- InGaZnO₄ (amorphous, low density, 5.53 g/cm³), In atom (with a share of the trapped electrons; neighbours O at 2.14, 2.21, 2.23 and 2.29 Å; nearest metal Zn at 2.57 Å; 1.68 Å from the defect) at an O vacancy (charge 0; the missing O was bonded to 3 In and 1 Zn; nearest metals In at 1.7 Å, Zn at 2.0 Å, In at 2.5 Å, In at 2.9 Å and In at 2.9 Å): LAK ΔSCF on r2SCAN geometries (remark: not checked against measurements; a learned potential made the glass) In 3d core-level shift (CLS) from the mean In binding energy in the pristine film -0.62 eV
- reaction TiCl4* + Al* → TiCl3* + AlCl* on Al-terminated γ-TiAl(110): optB88-vdW//rev-vdW-DF2 (remark: this method puts whole depositions too far uphill) reaction energy with each species adsorbed separately -0.36 eV
- Ir/Ir via interface, fcc (111) on both sides, with 3.5 Cl atoms/nm² at the interface, bottom to top, close-packed rows parallel, leads twinned: r2SCAN (remark: an idealized interface) Bader charge of interlayer Cl, averaged over atoms -0.36 e, min. Cl-Ir interatomic distance, d_min 2.37 angstrom
- Fe(PF₃)₂⁻ formation through loss of neutral PF₃ in DEA to gaseous Fe(PF₃)₃: PBE0-D3(BJ)//ωB97X-D3(BJ) (remark: not checked against measurements) thermodynamic threshold energy at 0 K 0.01 eV
- Mo (space group Im-3m), free-standing 0.95 nm thick (100) film, 6 atomic layers, 300 K, current along [001]: RPBE on rescaled r2SCAN geometries (remark: not checked against measurements) G_ball/W 11.6 G₀/nm, conductance per unit cross-section in the ballistic limit 0.941 ×10¹⁵ S/m², ratio of ballistic conductance per cross-sectional area to that of the bulk 0.755, conductivity relative to bulk at the same constant relaxation time 0.415
- polar o-ZrO₂ co-doped on the cation sublattice with Gd (3.12%) and Ta (3.12%), stress-free boundary conditions, one quasirandom Zr₃₀GdTaO₆₄ simulation cell, whole-cell polarization switching that swaps polar and spacer layers: r2SCAN+rVV10 (remark: this method missed its lab check; another path to the same state is lower; real films switch at far lower fields) forward intrinsic coercive field (maximum-slope estimate from the switching path) 15.2 MV/cm, intrinsic coercive field for backward switching, from the steepest slope of the energy path 14.6 MV/cm
- defect of charge +2 consisting of holes self-trapped as a peroxide in an amorphous oxide of indium, gallium and zinc in the atomic ratio 3:2:1, on atoms within a few Å of an O site at the VBM, initial O–In bond lengths 2.01, 2.04 and 2.11 Å: HSE06 (relaxed in HSE06) (remark: a learned potential made the glass; not checked against measurements, and a related check on crystals missed; one site in one model) effective electron correlation energy (U) -0.51 eV
- w-GaN:La with La at 8.33% of cation sites, (0001) thin film under -2% biaxial strain, one quasirandom Ga₄₄La₄N₄₈ supercell, monodomain state: r2SCAN+rVV10 (remark: not checked against measurements) second-order elastic constant C11 329 GPa, second-order elastic constant C12 158 GPa, second-order elastic constant C13 116 GPa, second-order elastic constant C33 365 GPa, second-order elastic constant C44 74 GPa
- wurtzite GaN with Mg on 12.5% of the cation sites and Ti on 12.5% of the cation sites, stress-free, one quasi-random Ga36Mg6Ti6N48 cell, lowest unconstrained path found for polarization reversal in 48 formula units: HSE06 on r2SCAN+rVV10 geometries (remark: not checked against measurements) polarization switching barrier 78.4 meV per formula unit
- substitutional Cu at a site 0.7 Å below the Ru(10-10) surface: RPBE on rescaled rev-vdW-DF2 geometries (remark: the same calculation in rev-vdW-DF2 missed its lab check on pure metals) formation energy of substitutional Cu on the Ru site (referenced to the elemental solids) 0.22 eV, energy of segregation from the corresponding site 4.6 Å deep to this site (negative if favorable) -0.58 eV
- dissociative electron attachment to gas-phase MoHF₄ yielding MoF₄⁻ + H: B2GP-PLYP-D3(BJ)//ωB97X-D3(BJ) (remark: not checked against measurements) thermodynamic threshold energy at 0 K -0.70 eV
- BPSG with an atomic ratio B:P:Si = 3:2:14 (modeled as Si₂₈B₆P₄O₇₅), one Xe atom, in the ring of 7 Si, 1 B, 3 P and 11 O atoms forming one cell's bottleneck, centered 2.22 Å from the closest atom of the undeformed glass, with a closest contact of 2.84 Å between Xe and O: r2SCAN+rVV10 (remark: not checked against measurements; the glass is a bond-switching model) overall permeation barrier along the optimal minimum-energy path (MEP) through the glass, referenced to the isolated gas species 1.55 eV, diffusion activation energy ED (maximum along the most favourable pathway through the glass, measured from the most stable site) 1.69 eV, zero-point energy correction to the permeation barrier 0.01 eV
- the reaction SiH3I* → SiH2I* + H* on Ni-terminated δ-Ni2Si(100) (axes b < a < c): harmonic transition-state theory on optB88-vdW//rev-vdW-DF2 (remark: the same calculation in rev-vdW-DF2 missed its lab check on barriers; it probably has a faster way to split) log10 of the rate constant of the forward reaction in s⁻¹ at 200 °C 13.0, log10 of the rate constant of the forward reaction in s⁻¹ at 300 °C 13.0, log10 of the rate constant of the forward reaction in s⁻¹ at 400 °C 13.0, log10 of the reactive sticking coefficient at 300 °C 0.0
- CaF2 (space group Fm-3m), vacancy of Ca next to a vacancy of F, in its lowest form at each charge: DD-r2SCAN (remark: not checked against measurements) relaxation volume ΔV_rel of the -2 charge state, Fermi energy at the valence band edge 18.0 Å3, relaxation volume in charge state -2 with the Fermi level at the conduction band minimum -4.8 Å3
- zinc blende InP, Hᵢ–O_P complex, charge-state-specific ground-state geometry: HSE06 relaxation volume ΔV_rel of the +2 charge state, Fermi energy at the valence band edge 12.9 Å3, relaxation volume in charge state +2 with the Fermi level at the conduction band minimum 41.3 Å3, minimum dE_f/dε over defect orientations for biaxial tensile strain in the (001) plane, q = +2, EF at the VBM -70 meV/%, largest (most positive) strain derivative of the formation energy among defect orientations, (001) biaxial tension, charge state +2, Fermi level at the valence band maximum -16 meV/%, dE_f/dε for uniaxial stress ∥ [110] (ε > 0 in tension, q = +2, EF = E_VBM, min. over orientations) -38 meV/%, max ∂E_form/∂ε for [110] uniaxial stress, tension positive, maximum taken over orientations, charge state q = +2, εF = VBM 17 meV/%
- gas-phase reaction Se(nPr)2 → Se(nPr) + nPr: r2SCAN-D4//PBE0-D3(BJ) enthalpy of bond dissociation at 298 K 245.9 kJ mol⁻¹